First-principles data

Pca2₁ Hf$_{0.5}$Zr$_{0.5}$O$_{2}$ with 6.25% Nb on cation sites and 3.12% N on anion sites, stress-free, one quasi-random Hf15Zr15Nb2O62N2 cell
functional: HSE06 hybrid DFT
remark: not checked against measurements
average high-frequency dielectric constant ε$_{∞}$: 4.73

Ge (Fd-3m) with C on 3.12% of the Ge sites (1.4×10²¹ cm⁻³), periodic array of neutral dopants, at the undoped r2SCAN lattice, no spin-orbit coupling, conduction band edge taken at L
functional: r2SCAN meta-GGA
remark: not checked against measurements; the doped cell is a semimetal
change in energy on doping of the lowest level arising from the conduction band edge splitting: -0.475 eV
Bloch spectral weight of the lowest-lying level of the split CB edge: 22 %
doping-induced shift of the second-lowest level of the split conduction band edge: -0.068 eV
spectral weight carried by the second-lowest level arising from the conduction-band-edge splitting: 69 %

clean copper (111) surface, reaction benzotriazole → C6H4N3* + H* (by C-H scission), 0.88 nm² cell, gas at 10 Pa
functional: transition-state theory on r²SCAN+rVV10
remark: this method missed its lab check on sticking probabilities; assumes that the H is carried off; with estimated vibrations
lg(r$_{net}$ / s⁻¹) per site, competing pathways excluded, T = 150 °C: 0.8
lg(r$_{net}$ / s⁻¹) per site, competing pathways excluded, T = 250 °C: 0.6
lg(r$_{net}$ / s⁻¹) per site, competing pathways excluded, T = 350 °C: 0.5
lg(r$_{net}$ / s⁻¹) per site, competing pathways excluded, T = 450 °C: 0.4

SiF4 adsorbed on bare Si0.5Ge0.5(100), with buckled dimers (p(2×2)), coverage 0.82 per nm², intact
functional: r²SCAN+rVV10
remark: one random arrangement of the alloy; at best metastable, as a reacted form is lower in r2SCAN+rVV10
Q$_{Bader}$(adsorbate), net: -0.06 e
shift in the local vacuum level above the surface upon adsorption: 0.00 eV

a C dangling bond (backed by three Si) with added H near the interface of SiO2 on the polar faces of 4H-SiC, 0.9 Å into the 4H-SiC from interface 2, the C face, (000-1), of 4H-SiC against SiO2
functional: HISS
remark: one site in one model; a lower structure may be missing; the same calculation in HSE06 missed its lab check
defect passivation energy (products minus reactants) for a molecular H$_{2}$ reservoir, with E$_{F}$ midway between the VBM and CBM of 4H-SiC: -2.21 eV

amorphous multicomponent oxide with In, Ga and Zn cations in a mole ratio of 4:1:1, O atom (neighbours Ga at 1.86 Å (which has 4 O), Zn at 2.01 Å (4 O), In at 2.14 Å (5 O), In at 2.28 Å (5 O); 2.78 Å from the defect) at an O vacancy holding one H (charge +1; as H on metal; the missing O was bonded to 3 In and 1 Ga; nearest metals In at 2.2 Å, In at 2.2 Å, In at 2.3 Å, Ga at 2.4 Å and In at 3.1 Å)
functional: r²SCAN ΔSCF
remark: not checked against measurements; a learned potential made the glass; without the cell's charged background, about 0.2 eV higher per unit of positive charge
O 1s binding energy relative to the average for oxygen in the defect-free film: 0.41 eV

MoOBr$_{3}$(ads) → MoOBr$_{2}$(ads) + Br(ads) on Mo(110) at a C precoverage of 8.9 nm⁻², 1.12 nm² cell
functional: optB88-vdW//rev-vdW-DF2
remark: the same calculation in rev-vdW-DF2 missed its lab check on clean surfaces' barriers; the surface itself rearranges; the layer rearranges into a higher form than its reference, and a lower one may exist; an adsorbed state may be short-lived; the layer rearranges into a lower form than its reference; the layer has a lower arrangement that the search missed; may include a further rebuilding of the surface
reverse E$_{a}$ relative to isolated adsorbed products: 1.24 eV

TiAl (space group P4/mmm), free-standing 0.61 nm thick (001) film, indices of the four-atom cell, 3 atomic layers, both faces Al-terminated, 300 K, current along [1-10]
functional: r2SCAN meta-GGA
remark: not checked against measurements
ballistic conductance divided by width (G$_{b}$/W): 2.56 G₀/nm
ballistic conductance per unit cross-sectional area: 0.326 ×10¹⁵ S/m²
ratio of ballistic conductance per cross-sectional area to that of the bulk: 0.387
conductivity relative to bulk at the same constant relaxation time: 0.330

the reaction Ta(CH2)(CH3)2Cl2* → Ta(CH3)2Cl2* + CH2* on N-terminated ε-TaN(10-11)
functional: optB88-vdW//rev-vdW-DF2
remark: the same calculation in rev-vdW-DF2 missed its lab check
activation energy (E$_{a}$) relative to the adsorbed reactant state: 0.54 eV

detachment of C$_{6}$H$_{6}$ from surface-bound Ru(C$_{6}$H$_{6}$), with both C$_{6}$H$_{6}$ and Ru staying adsorbed, on Ru(10$\bar{1}$5)
functional: r²SCAN+rVV10//rev-vdW-DF2
remark: the same calculation in rev-vdW-DF2 missed its lab check
activation energy (E$_{a}$) relative to the adsorbed reactant state: 0.86 eV

prereactive complex in the gas-phase abstraction reaction of AlCl₃ with CH₃ forming AlCl₂ and CH₃Cl, doublet
functional: ωB97X-D3(BJ)
relative entropy at 298 K and 1 bar (vs. separated reactants): -124.7 J/(mol K)
bond length d_Al–C of the additional bond between the two reacting species: 2.35 Å
Al-C Mayer bond order (extra bond between the reactants): 0.47
total Hirshfeld charge of the reactant 1 fragment: -0.20 e
net unpaired spin population on the atoms from the first reactant: 0.23

wurtzite-phase GaN in which arsenic occupies 8.33% of the anion positions, stress-free, Ga48N44As4 cell
functional: HSE06 hybrid DFT
remark: the same calculation in r2SCAN+rVV10 missed its lab check
high-frequency dielectric constant perpendicular to the c axis: 5.64
ε∞ (E ∥ c): 5.96

cleavage of adsorbed AlH(hfac) into surface-bound AlH and hexafluoroacetylacetonate fragments on Rh(111), hfac: hexafluoroacetylacetonate
functional: harmonic transition-state theory on optB88-vdW//rev-vdW-DF2
remark: the same calculation in rev-vdW-DF2 missed its lab check on barriers; only an estimate, as no saddle converged
log10 of the rate constant of the forward reaction in s⁻¹ at 200 °C: -4.9
log10 of the rate constant of the forward reaction in s⁻¹ at 300 °C: -1.7
log10 of the rate constant of the forward reaction in s⁻¹ at 400 °C: 0.6
log10 of the site-normalized backward rate constant in s⁻¹ at unit coverages, 300 °C: 9.7

fully passivated Si(100)-2×1 with one NH$_{2}$ on each dimer atom along one side of the row and one H on each along the other, band of the Si-N stretch of NH2 bonded to Si (mixed with the motion of the slab's own bonds; 3 modes per cell) at the reacting site before the step N-H* + MoO2Cl2 → N-MoO2Cl* + HCl, 1.2 nm² cell
functional: DFT (PBEsol)
remark: not checked against measurements; rough, from few k-points
total in-plane IR intensity per cell (both components added): 100 km/mol

YSn2 (space group Cmcm), r2SCAN structure, axes c < a < b
functional: HSE06 hybrid DFT
resistivity–mean free path product for transport along a, constant-λ approximation: 17.5 ×10⁻¹⁶ Ω m²
ρ₀λ product along b (constant mean free path approximation): 21.5 ×10⁻¹⁶ Ω m²
ρλ along the c axis at constant λ: 12.3 ×10⁻¹⁶ Ω m²
ρλ product (constant mean free path, from the direction-averaged conductivity): 16.2 ×10⁻¹⁶ Ω m²

the gas-phase dissociation WF6(SMe2) → WF6 + Me2S
functional: PBE0-D3(BJ)//ωB97X-D3(BJ)
remark: not checked against measurements
dissociation energy at 0 K: 0.18 eV

quartz (silicon dioxide) (space group P3$_{2}$21), substitutional C on the Si site (CSi), charge -1, spin 1/2, about C1 symmetry
functional: HSE06 hybrid DFT
remark: this charge is never the stable one
summed spin population Σρ(C): 0.67 electrons
summed spin population Σρ(O): 0.30 electrons
summed spin population Σρ(Si): 0.03 electrons

the gas-phase dissociative electron attachment e⁻ + InH3(PH3) → InH2(PH3) + H⁻
functional: PBE0-D3(BJ)//ωB97X-D3(BJ)
remark: not checked against measurements
thermodynamic threshold (T = 0 K): 2.38 eV

ML-MoS$_{2}$ with a substitutional F density of 8.6 nm⁻² on S sites, removal of one surface atom as SF4(g), 1.40 nm² cell
functional: r²SCAN+rVV10
remark: not checked against measurements; a rebuilt layer, which a real surface needn't reach; an upper bound
removal energy at the easiest site found, with any ligands taken from the surface: 15.12 eV

Cu3Al (space group Pmmn), Cu vacancy, with the a axis shorter than b
functional: DFT (PBEsol)
remark: the same calculation in r2SCAN missed its lab check on diffusion in compounds
effective energy of formation of the defect at 300 °C, stoichiometric crystal: 1.03 eV

monoclinic HfO2 (space group P21/c), F on O's site next to interstitial H, on the O site with 3 Hf neighbours at a mean 2.08 Å, net spin 1 μB at charge +1 and 0 μB at charge 0, in a metastable form at charge +1
functional: HSE06 hybrid DFT
remark: one charge is never the lowest (negative U); the host also self-traps holes; such energies were too low in their lab check
vertical photoluminescence energy for hole capture at charge 0: 0.51 eV
vertical photoionization energy for hole emission from charge state +1: 4.48 eV

cubic RhAl (rhodium aluminide) (space group Pm$\bar{3}$m), diffusion of interstitial O, under 1 bar each of H2O and H2, as if the solution stayed dilute and no compound formed
functional: RPBE + harmonic transition-state theory on rescaled r²SCAN geometries and vibrations
remark: not checked against measurements
log₁₀[Φ/(atoms m⁻¹ s⁻¹)] at 100 °C: -20.5
log₁₀[Φ/(atoms m⁻¹ s⁻¹)] at 400 °C: -2.1
log₁₀[Φ/(atoms m⁻¹ s⁻¹)] at 800 °C: 6.5

reaction Al(Me-amd)(CH3)* → Al(Me-amd)* + CH3* on Al-terminated θ-CuAl2(001) precovered with 8.2 N per nm², 1.46 nm² cell, Me-amd: N,N'-dimethylacetamidinate
functional: r²SCAN+rVV10//rev-vdW-DF2
remark: the same calculation in rev-vdW-DF2 missed its lab check on clean surfaces' barriers; the saddle has no imaginary mode on a rigid slab; the surface itself rearranges; the search may have missed a lower arrangement of the layer; may include a further rebuilding of the surface; it binds differently on the clean surface
ΔE$_{TS}$ relative to the clean surface (gas-phase reference for both): -0.95 eV

cubic GaP (gallium(III) phosphide) (space group F$\bar{4}$3m), Ni_i at the 30° P-core Shockley partial, Burgers vector 1/6⟨112⟩, line along ⟨110⟩, glide plane (111), core structure: glide set, with its core atoms paired along the line, one defect per 15.4 Å of line
functional: HSE06 on r²SCAN geometries
remark: the same calculation in r2SCAN missed its lab check in Si; includes the potential of a charged line, which depends on the cell
binding energy to the dislocation (positive = attractive) at a Fermi level 0.36 eV above the VBM: 0.31 eV
binding energy to the dislocation (positive = attractive) at a Fermi level 1.34 eV above the VBM: 1.23 eV

gaseous Bi(NH2)3, name: triamidobismuth
functional: ωB97M-V//ωB97X-D3(BJ)
remark: not checked against measurements; the ion is at best metastable
vertical detachment energy (VDE) of the anion: 1.07 eV

TiN(001)–monoclinic HfO$_{2}$(010)–TiN(001) sandwich structure, O atom (bonded to 3 Hf at 2.04 to 2.15 Å; 3.1 Å from the defect's centre; 4.4 Å into the monoclinic HfO2(010) from the electrode's outer plane) at an O vacancy (4.3 Å into the monoclinic HfO2(010) from the electrode's outer plane) in a stack
functional: LAK ΔSCF on r²SCAN geometries
remark: atoms' shifts narrowly missed their lab check; one small model of the interface; the stack has a lower, rebuilt form; includes a wider rearrangement of the stack; the oxide's binding energies are probably too high
oxygen 1s photoelectron binding energy E$_{b}$ below the Fermi level, calibrated to one experimental reference line: 531.90 eV

gas-phase oxidative addition CoCp(CO) + HI → CoHCpI(CO)
functional: CCSD(T)//ωB97X-D3(BJ)
remark: the same calculation in ωB97M-V missed its lab check on transition metals' reaction enthalpies; a large T1 diagnostic
enthalpy of reaction at 298 K: -153.7 kJ mol⁻¹

HfZrO4 (space group Pc), interstitial Ca, an ordered alloy, in the lowest form on its migration path
functional: DFT (PBEsol)
remark: depends on the cell's size; a rival form or path lies close; not checked against measurements
relaxation volume of the defect with charge +2, electron chemical potential at the VBM: 18.6 Å³
defect relaxation volume in charge state +2 at E$_{F}$ = E$_{CBM}$: 23.0 Å³

surface vacancy V_Al on Al/Au-terminated AuAl(10$\bar{1}$) (P21/m phase), ideal cut, lowest-energy termination, cell with β = 92°
functional: DFT (PBEsol)
remark: the same calculation in r2SCAN missed its lab check on pure metals' adatoms; a lower path may exist; a lower form of the defect may exist; may depend on the cell's size; this ideal face wouldn't be stable in equilibrium
migration barrier parallel to [010]: 0.32 eV
E$_{a}$ of diffusion ∥ [010], formation energy included, stoichiometric crystal at 300 °C: 1.15 eV
E$_{m}$ (⊥ [010]): 1.13 eV
activation energy for diffusion perpendicular to [010] (formation + migration), stoichiometric crystal at 300 °C: 1.96 eV

clean W(110) + 7.1 Cl/nm², recoil ejection of Cl from the surface, kick along the outward normal to the Cl atom, which has 3 Cl-W bonds to the surface and is outermost, 0.85 nm² cell at 0 K
functional: r²SCAN+rVV10 on r²SCAN geometries
remark: the same calculation in r2SCAN missed its lab check on differences between elements' cohesive energies
frozen-geometry removal energy E$_{rem}$ of neutral Cl: 4.22 eV

gaseous CCl2Br, name: bromodichloromethyl radical
functional: PBE0-D3(BJ)//ωB97X-D3(BJ)
remark: not checked against measurements
vertical ionization potential: 8.42 eV
electron affinity (vertical): 0.78 eV
EA_ad: 1.94 eV
vertical detachment energy (VDE) of the anion: 3.07 eV

non-crystalline In-Ga oxide of metal composition In:Ga = 1:5, O atom (bonded to 3 Ga; 2.76 Å from the defect) at an O vacancy (charge 0; the missing O was bonded to 3 Ga; nearest metals Ga at 1.5 Å, Ga at 1.6 Å, Ga at 2.3 Å, In at 3.1 Å and Ga at 3.4 Å)
functional: r2SCAN meta-GGA
remark: not checked against measurements; a learned potential made the glass; with the core hole its sign may differ
initial-state O 1s core-level binding energy shift relative to the O average in the defect-free film: -0.04 eV
O 1s binding energy shift without final-state effects, relative to the same atom in the absence of the defect: -0.07 eV